formula & symmetry & system & theory & remark & result \\
\hline
HfSiO4 & I41/amd & vacancy of Si, charge 0, spin 1, about C1 symmetry, nucleus: O with 2 Hf at 1.97 Å, 2.38 Å from the atom with the most spin & r2SCAN on HSE06 geometries & a lower, rearranged state exists; the state is in doubt & nuclear quadrupole coupling constant of ¹⁷O -1.19 MHz; local spin population from Voronoi analysis 0.082 electrons \\
alpha-Al₂O₃ & R3̄c & Y_Al, charge +1, spin 1/2, about C1 symmetry, nucleus: O with 4 Al at 1.87 to 2.01 Å, 2.49 Å from the atom with the most spin & r2SCAN on HSE06 geometries & the sign means little, as η is near 1 & nuclear quadrupole coupling constant of ¹⁷O 0.99 MHz \\